Computed values

compound; space group; theory; remark; result
La₃Rh₂Zn; P4/mmm, #123; DFT-r2SCAN; -; "average QTAIM atomic volume of La 22.3 Å^3; average QTAIM atomic volume of Rh 26.1 Å^3; average QTAIM atomic volume of Zn 25.6 Å^3"
IrMnP₂Sr; I4̄m2, #119; DFT-r2SCAN; -; DOS at the Fermi level 0.28 per eV per atom
CPuRu₂Si; Cmcm, #63; DFT-r2SCAN; -; "average QTAIM atomic volume of Pu 18.6 Å^3; average QTAIM atomic volume of Ru 16.6 Å^3; average QTAIM atomic volume of Si 12.9 Å^3; average QTAIM atomic volume of C 11.1 Å^3"
CrGeMn₂; F4̄3m, #216; DFT-r2SCAN; metallic, and in good metals electrons carry most of the heat; "B/G 3.71; longitudinal wave velocity 4.42 km s⁻¹; transverse wave speed c_T 1.97 km s⁻¹; average elastic wave velocity v_m 2.22 km s⁻¹; Debye temp. 271 K; minimum lattice contribution to the thermal conductivity 0.78 W/mK"
C₈H₂ClIN₂S₂Se₂; Pc, #7; DFT-HSE06; -; theoretical band gap E_g 2.02 eV
Zr6Cu16Al7; Fm-3m; DFT-r2SCAN; -; "n(Zr 4d) per atom summed over filled states 3.1; occupied Zr 4d band centre relative to E_F -2.04 eV; n(Cu 3d) per atom summed over filled states 9.7; occupied Cu 3d band centre relative to E_F -3.60 eV; n(Al 3p) per atom summed over filled states 2.8; occupied Al 3p band centre relative to E_F -3.29 eV"
Hf4MnN2; Cmcm; DFT-r2SCAN; -; average volume per atom 14.7 Å³ per atom
AsBa₂Pt₆Zn; C2/m, #12; DFT-r2SCAN; -; "zz component of the Ba electric-field-gradient tensor in its principal axis system 3.06 ×10²¹ V/m²; Ba quadrupolar asymmetry parameter η_Q 0.86; Ba quadrupolar coupling constant C_Q (absolute value) 17.5 MHz; highest pure quadrupole resonance frequency of barium 9.75 MHz; zz component of the Zn electric-field-gradient tensor in its principal axis system -9.18 ×10²¹ V/m²; Zn quadrupolar asymmetry parameter η_Q 0.26"
MgNi₆Zn₆; Immm, #71; DFT-r2SCAN; -; "optical dielectric constant (real part, 633 nm) -11; ε″(633 nm) 14"
N₂Tb₄Te₃; Pnna, #52; r²SCAN+rVV10; -; "average QTAIM atomic volume of Tb 17.5 Å^3; average QTAIM atomic volume of N 17.3 Å^3; average QTAIM atomic volume of Te 42.6 Å^3"
CsO₈S₂Tl; P3̄, #147; DFT-r2SCAN; -; "nearest-neighbour S–O distance 1.45 angstrom; nearest-neighbour Tl–O distance 2.24 angstrom; nearest-neighbour Cs–O distance 3.14 angstrom"
AuCrPd₄; C2/m, #12; DFT-r2SCAN; metallic, and in good metals electrons carry most of the heat; "B/G 3.56; longitudinal wave velocity 4.33 km s⁻¹; transverse wave speed c_T 1.96 km s⁻¹; average elastic wave velocity v_m 2.21 km s⁻¹; Debye temp. 265 K; minimum lattice contribution to the thermal conductivity 0.75 W/mK"
CeO₆RhSr₂; P2₁/c, #14; DFT-r2SCAN; -; "average Sr Bader charge 1.62 e; average Ce Bader charge 2.26 e; average Rh Bader charge 1.66 e; average O Bader charge -1.19 e"
AgCu₂F₈Sn; C2/m, #12; DFT-HSE06; -; theoretical minimum direct band gap 0.24 eV
Br₄Li₂Zn; Pnma, #62; DFT-r2SCAN; -; effective mass of electrons 0.46 m_0
CoCs₂F₄; I4/mmm, #139; r²SCAN+U; -; "nearest-neighbour Co–F distance 2.00 angstrom; nearest-neighbour Cs–F distance 3.01 angstrom"
BaV6O11; Cmcm; r²SCAN+U; -; "B/G 2.30; longitudinal wave velocity 7.54 km s⁻¹; transverse wave speed c_T 3.96 km s⁻¹; average elastic wave velocity v_m 4.42 km s⁻¹; Debye temp. 594 K; minimum lattice contribution to the thermal conductivity 1.7 W/mK"
C11H13BrN2O2S2; P-1; r²SCAN+rVV10; -; "n(C 2p) per atom summed over filled states 2.7; occupied C 2p band center relative to the valence band maximum -5.68 eV; n(H 1s) per atom summed over filled states 0.6; occupied H 1s band center relative to the valence band maximum -5.95 eV; n(O 2p) per atom summed over filled states 4.1; occupied O 2p band center relative to the valence band maximum -5.05 eV"
Li₂Se₄SiSr; I4̄2m, #121; DFT-r2SCAN; -; average volume per atom 23.7 Å³ per atom
Eu₂S₄Si; P2₁/m, #11; DFT-r2SCAN; -; "zz component of the Si electric-field-gradient tensor in its principal axis system -0.25 ×10²¹ V/m²; Si quadrupolar asymmetry parameter η_Q 0.67"
CoRhScSn; F4̄3m, #216; DFT-r2SCAN; -; incompressibility 148 GPa
CoFe₃O₂₄P₆V₂; P1, #1; r²SCAN+U shifted to the HSE06 gap; -; "zero-frequency electronic refractive index 1.84; high-frequency dielectric constant 3.39; refractive index n (λ = 589 nm) 1.91; long-wavelength Δn 0.051; optical birefringence at 589 nm 0.062; photon energy at which the direct absorption coefficient reaches 1 μm⁻¹ 2.75 eV"
Ga₄Ir₃PdY₂; P4̄m2, #115; DFT-r2SCAN; -; "average QTAIM atomic volume of Y 15.4 Å^3; average QTAIM atomic volume of Ir 24.9 Å^3; average QTAIM atomic volume of Pd 19.0 Å^3; average QTAIM atomic volume of Ga 13.7 Å^3"
MgN₆Sc₂Ta₃; C2/m, #12; DFT-r2SCAN; -; "optical dielectric constant (real part, 633 nm) -3.6; ε″(633 nm) 13"
InPa₂Sb₃; P4̄m2, #115; r²SCAN+rVV10; -; "absorption cross section per unit volume of a small sphere in water from 400 to 700 nm 15 μm²/μm³; absorption cross section per unit volume of a small sphere in water from 700 to 1350 nm 4.6 μm²/μm³"
RbSrTiBr6; Cc; r²SCAN+U+rVV10; -; "average Rb Bader charge 0.86 e; average Sr Bader charge 1.62 e; average Ti Bader charge 1.81 e; average Br Bader charge -0.71 e"
Ra4ZrRu3O12; R-3m; r²SCAN shifted to the HSE06 gap; -; "refractive index for 589 nm light polarised normal to the c axis 2.09; refractive index along the c axis at 589 nm 2.68"
Mg₆ScY₂; P6/mmm, #191; DFT-r2SCAN; -; "zz component of the Mg electric-field-gradient tensor in its principal axis system 1.33 ×10²¹ V/m²; Mg quadrupolar asymmetry parameter η_Q 0.08; Mg quadrupolar coupling constant C_Q (absolute value) 6.42 MHz; highest pure quadrupole resonance frequency of magnesium 1.92 MHz"
CCo₄Fe₂Ge₂; I4/mmm, #139; DFT-r2SCAN; -; average volume per atom 11.1 Å³ per atom
AgCN₃O₂; Pbcm, #57; DFT-r2SCAN; -; splitting of the top two valence bands 0.00 eV
SiTa₃; Pnma, #62; DFT-r2SCAN; -; "imaginary part of the interband dielectric function at 0.5 eV 70; imaginary part of the interband dielectric function at 0.75 eV 52; imaginary part of the interband dielectric function at 1 eV 47; imaginary part of the interband dielectric function at 1.25 eV 36; imaginary part of the interband dielectric function at 1.5 eV 29; imaginary part of the interband dielectric function at 2 eV 24"
BiMgSc₂; P4/mmm, #123; DFT-r2SCAN; -; "onset of interband transitions 0.37 eV; total solar absorptance of an opaque surface 46 %; daylight transmittance of a 10 nm film 21 %; hyperbolic spectral bandwidth Δ(ħω) 0.00 eV; average interband ε₂ between 800 and 2500 nm 20"